Simulation summary

According to PET-OMAD-S (machine-learned potential), Al2BNAs2 in Cm has a V/N of 15.1 Å³ per atom. At the DFT (r2SCAN) level, a neutral N_i center in Sn2Pt9Sb in P4/mmm (supercell of 24 atoms) shows a maximum change in position of a host atom of 0.410 Å. At the DFT (PBEsol) level, the (10-11) surface of Al4HfZr2C6 in R-3m (8.6 Å film) shows a surface energy per unit area of 2.81 J/m2. According to HSEsol+SOC, the (001) surface of CaMgGe in Pnma (4.1 Å film) has an electron affinity of 2.09 eV. According to PET-MAD-S 1.6 (machine-learned potential), BSi2As in I-42d has a G_Hill of 76.38 GPa, a polycrystalline Young's modulus (Hill) of 185.0 GPa, a C11 of 180.8 GPa, a C12 of 65.89 GPa, a C13 of 71.02 GPa and a C33 of 182.4 GPa. At the DFT (PBEsol) level, Pb6SSeTe4 in P1 shows a computed maximum bandgap in the neighbourhood of the Fermi energy of 0.413 eV and a computed energy of the lowest unoccupied state relative to the highest occupied state of 0.413 eV. At the DFT (PBEsol) level, PdRh8 in I4/mmm shows a density of states N(E) averaged over approximately EF ± 0.2 eV of 1.422 states/eV per atom, a G_Hill of 155.9 GPa, a polycrystalline Young's modulus (Hill) of 395.2 GPa, a C11 of 510.4 GPa, a C12 of 134.3 GPa and a C13 of 205.9 GPa. At the rVV10 level, a 2D form of Re2SSeTe2 in P-1 (thickness of 3 layers) shows an electron affinity of 4.24 eV. At the TASK level, In2GeS (110) in I-42d (4.2 Å thick) shows a computed Eg^dir of 2.489 eV. At the SevenNet-0 (machine-learned potential) level, an Al_B center in iridium monoboride in P63/mmc (substituted fraction x = 1/16) shows a substitutional energy of -0.22 eV. According to hybrid DFT (HSE06), a (11-20) film of BaCdOS (about 8 Å thick (on the ordered crystal's own axes), with Sr for the outermost Ba) has an electron affinity of 2.41 eV. According to HSE12s, Mo3WP6SbAs in Cm has a V/N of 15.4 Å³ per atom. When undoped V2O5 (Pmmn) is measured, the band gap is 2.2 eV (indirect). At the DSH level, a Sc_V center in shcherbinaite (divanadium pentoxide) (substituted fraction x = 1/8) shows a computed maximum bandgap in the neighbourhood of the Fermi energy of 4.136 eV, a computed energy of the lowest unoccupied state relative to the highest occupied state of 4.136 eV, a net μ_spin per cell of 2 Bohr magnetons and a largest local spin magnetic moment μ_spin of 1.472 Bohr magnetons. According to PBEsol+DMFT, Co3Nb (0001) in R-3m (8.2 Å thick) has a computed band-gap energy of 0.00 eV. At the hybrid DFT (HSE06) level, the (001) surface of CsHg2GaTe4 in I222 (4.7 Å film) shows an ionisation energy of 5.68 eV. According to DFT-LDA, Zn4Pt2Ba (100) in P42/mnm (7.9 Å thick) (remark: doubtful: it includes the strain energy of another functional's geometry) has a surface energy per unit area of 1.69 J/m2. At the DFT-LDA level, Ti3Sb (111) in Pm-3m (7.1 Å thick) shows a density of states N(E) averaged over approximately EF ± 0.2 eV of 1.465 states/eV per atom. At the rMGGAC level, SnSeTe (100) in C2/m (5.8 Å thick) shows a computed band-gap energy of 0.55 eV. At the DFT (r2SCAN) level, a neutral As_Sb center (site 4 of 4) in GaIn5As2Sb4 in P1 (36-atom supercell, elemental reference states) shows an energy of formation of -0.21 eV. According to DFT-LDA, AlCo2Si (110) in P4/mmm (11.4 Å thick) (remark: doubtful: it includes the strain energy of another functional's geometry) has a surface energy per unit area of 2.22 J/m2. At the HISS level, Mo2Co5Rh in Amm2 shows a net magnetic moment μ of 1.10 μB/atom. According to N12, an As_Te center in SnZnCu2Se3Te in Cm (substituted fraction x = 1/4) has a density of states N(E) averaged over approximately EF ± 0.4 eV of 0.275 states/eV per atom. According to DFT (r2SCAN), AlGa3P2As2 in Fmm2 has a V/N of 21.5 Å³ per atom. According to DFT (r2SCAN), the (001) surface of W4AlSe8 in F-43m (15.2 Å film) has a surface energy per unit area of 0.34 J/m2.